Calculated properties

[r2SCAN] HfSe2, sheet: calculated smallest direct gap = 1.820 eV
[HSE06@PBE] ZnSn2O3 (C2/m, monoclinic), +1% (001) biaxial strain: calculated smallest direct gap = 2.392 eV